Computed values

KIBr<sub>2</sub> (No. 166), neutral I-on-Br antisite (I<sub>Br</sub>), 28 atoms per supercell | r2SCAN meta-GGA | largest displacement of a host atom: 0.315 angstrom
ZrTi2VS8 (P-1), neutral Ti interstitial, 36-atom cell | r2SCAN meta-GGA | largest displacement of a host atom: 2.567 angstrom
HfTaC<sub>2</sub> (No. 166), neutral H in an interstitial position (H<sub>i</sub>), 28 atoms per supercell | r2SCAN meta-GGA | largest displacement of a host atom: 0.125 angstrom
Ti<sub>3</sub>SiCN (No. 164), neutral B in an interstitial position (B<sub>i</sub>), 48 atoms per supercell | r2SCAN meta-GGA | largest displacement of a host atom: 0.254 angstrom
Ta2VO6 (C2/m), neutral O vacancy (next to 1 Ta), 36-atom cell | HSE06 hybrid DFT | largest displacement of a host atom: 0.211 angstrom
CaFeTaO<sub>5</sub> (No. 15), neutral O vacancy defect (Vac<sub>O</sub>) (site 1 of 3), 32 atoms per supercell | DFT (PBEsol) | largest displacement of a host atom: 0.708 angstrom
Na<sub>2</sub>LiCoH<sub>6</sub> (No. 164), neutral O in an interstitial position (O<sub>i</sub>), 60 atoms per supercell | HSE06 hybrid DFT | largest displacement of a host atom: 1.247 angstrom
ordered Ge<sub>1.25</sub>Si<sub>1.75</sub>C (No. 1), neutral Si vacancy defect (Vac<sub>Si</sub>) (site 1 of 7), 32 atoms per supercell | r2SCAN meta-GGA | largest displacement of a host atom: 1.897 angstrom
RbCO2 (Pbam), neutral C vacancy, 32-atom cell | HSE06 hybrid DFT | largest displacement of a host atom: 1.201 angstrom
WMo3SSe7 (P3m1), neutral Se interstitial, 36-atom cell | r2SCAN+rVV10 | largest displacement of a host atom: 1.719 angstrom
Zn<sub>3</sub>S<sub>2</sub>Se (No. 156), neutral native Se interstitial (Se<sub>i</sub>), 24 atoms per supercell | r2SCAN meta-GGA | largest displacement of a host atom: 1.476 angstrom
In<sub>3</sub>Al<sub>2</sub>NP<sub>4</sub> (No. 8), neutral H in an interstitial position (H<sub>i</sub>), 30 atoms per supercell | r2SCAN meta-GGA | largest displacement of a host atom: 0.505 angstrom
RaCoTeO<sub>6</sub> (No. 149), neutral native Ra interstitial (Ra<sub>i</sub>), 27 atoms per supercell | r2SCAN meta-GGA | largest displacement of a host atom: 0.539 angstrom
Hf2AlN MAX phase (P63/mmc), neutral N interstitial, 32-atom cell | r2SCAN meta-GGA | largest displacement of a host atom: 0.123 angstrom
MgCd7Se6Te2 (C2), neutral Li interstitial, 32-atom cell | r2SCAN meta-GGA | largest displacement of a host atom: 0.171 angstrom
VRuCoSi<sub>3</sub> (No. 160), neutral native vanadium interstitial, 24 atoms per supercell | r2SCAN meta-GGA | largest displacement of a host atom: 2.045 angstrom
Co<sub>3</sub>Te<sub>4</sub> (No. 166), neutral native Co interstitial (Co<sub>i</sub>), 28 atoms per supercell | rVV10 | largest displacement of a host atom: 0.090 angstrom
RbCuCl<sub>3</sub> (No. 15), neutral Li in an interstitial position (Li<sub>i</sub>), 40 atoms per supercell | r2SCAN meta-GGA (remark: doubtful: the cell, or its vacuum, may be too small for this result) | largest displacement of a host atom: 2.404 angstrom
BaGa (No. 166), neutral O in an interstitial position (O<sub>i</sub>), 28 atoms per supercell | r2SCAN meta-GGA | largest displacement of a host atom: 0.388 angstrom
YMo<sub>2</sub>Si<sub>2</sub>C (No. 123), neutral native Y interstitial (Y<sub>i</sub>), 48 atoms per supercell | r2SCAN meta-GGA | largest displacement of a host atom: 0.698 angstrom
Sn7SiGe8 (P1), neutral F interstitial, 32-atom cell | r2SCAN meta-GGA | largest displacement of a host atom: 0.408 angstrom
YNi12 (I4/mmm), neutral H interstitial, 26-atom cell | r2SCAN meta-GGA | largest displacement of a host atom: 0.051 angstrom
Sc<sub>3</sub>Ag<sub>4</sub>Ge<sub>2</sub> (No. 157), neutral native Ag interstitial (Ag<sub>i</sub>), 27 atoms per supercell | r2SCAN meta-GGA | largest displacement of a host atom: 1.060 angstrom
SrCoAsO6 (P312), neutral F interstitial, 27-atom cell | HSE06 hybrid DFT | largest displacement of a host atom: 2.588 angstrom